* ordered Mg2.5Zn0.5Sb2 [P3m1]: HSE06 calculated band gap 0.38 eV
* MnIr2Se4 [Fd-3m], temperature: 300: HSE06 (remark: without scattering by spins) maximum directional lattice thermal conductivity κ_lat at room temperature (BTE with HSE06 force constants) 21.21 W m-1 K-1, average lattice thermal conductivity without isotope scattering at room temperature from the Boltzmann transport equation using HSE06 21.69 W m-1 K-1, lattice contribution to the a-axis thermal conductivity at room temperature (HSE06 + BTE) 21.21 W m-1 K-1, BTE-calculated LTC along the b axis at room temperature using HSE06 21.21 W m-1 K-1, lattice thermal cond. κ_latt ∥ c (T = 300 K, HSE06, Boltzmann eq.) 21.21 W m-1 K-1
* Li2BaNd2Sc2Te6 [R-3m]: r2SCAN middle principal plasma frequency normalised by the highest 1, solar-weighted absorptance of a planar surface 60 %, luminous transmittance in daylight (10 nm film) 84 %, localized surface plasmon resonance quality factor −ε1/ε2 at 633 nm 0.09, optical reflectivity at a wavelength of 633 nm 24 %, polarization-dependent reflectance difference (633 nm) 43 points
* Al2SiO5 [I41/amd], temperature: 300: r2SCAN κph ∥ c (300 K, BTE, r2SCAN) 9.66 W m-1 K-1; vs observed: Al2SiO5 (sillimanite, Pnma): thermal conductivity = 9.092 W/(m K) (298 K)
* cubic YOF [F-43m], temperature: 300: r2SCAN max. principal κL (300 K, BTE, r2SCAN) 13.76 W m-1 K-1, Tr(κL)/3 of the isotopically pure material at room temperature (BTE, r2SCAN functional) 13.76 W m-1 K-1, four-phonon contribution to the total scattering rate of heat-carrying phonons at room temperature (BTE, r2SCAN) 5.0 %, MFP below which phonons contribute 50% of κ_lat at room temperature (r²SCAN, BTE) 21.9 nm, lattice thermal conductivity along the a axis at room temperature from the Boltzmann transport equation with r2SCAN 13.76 W m-1 K-1, b-axis κl at room temperature obtained by solving the BTE with the r²SCAN functional 13.76 W m-1 K-1
* FeCo6Cu [Fm-3m]: r2SCAN maximum local magnetic moment 2.91 μ_B, Js 1.82 T, Fermi-level spin polarization magnitude 62 %, energy gain of the FM state over the most stable alternative spin configuration 131 meV per magnetic atom
* Ca3MgS4(001) slab [P4/mmm]: r2SCAN E_surf 0.48 J m-2
* ZrS2 [P-3m1]: vdW-DF-cx magnetic moment per atom 0.00 μB/atom
* Ni2CrWO8 [P2]: r2SCAN atomic volume 10.0 Å³ per atom
* Na2Pt3Sb [R-3m]: r2SCAN heat of formation -0.51 eV atom⁻¹
* Ca9Hg11O20 [P-1], (1-20) surface: r2SCAN E_surf 0.75 J m-2
* Pb4Sn2TaAsO13(011) slab [Pc]: r2SCAN (remark: may be polar) E_surf 0.92 J m-2